Hf4PtAg (P4/mmm); DFT (r2SCAN); real part of the relative permittivity at 633 nm 6.6; ε″(633 nm) 20
Cu₂AsS₃ (Cmc2₁); DFT (r2SCAN); real part of the relative permittivity at 633 nm 5.2; ε″(633 nm) 1.4